Simulation summary

According to transition-state theory on optB88-vdW//r2SCAN+rVV10 (no better than guessing on published processes), the initial uptake of (cyclopentadienyl)tris(dimethylamido)hafnium with no inhibitor on Cu(111) (clean) vs. a-InGaZnO4 (6.9 OH nm⁻²) (partial pressure of the precursor: 10 Pa) (remark: r2SCAN+rVV10 missed its lab check on sticking probabilities; first steps on ideal surfaces, not a film's selectivity; one patch of a glass that a learned potential made; the slab has a lower form; this approach missed its lab check on selectivity; uptake on Cu(111) may be too high; uptake on InGaZnO4 may be too high) has a log10 of the uptake rate ratio of Cu(111) to InGaZnO4 at 150 °C of -0.1, a log10 of the uptake rate ratio of Cu(111) to InGaZnO4 at 250 °C of -0.8 and a log10 of the uptake rate ratio of Cu(111) to InGaZnO4 at 350 °C of -1.6.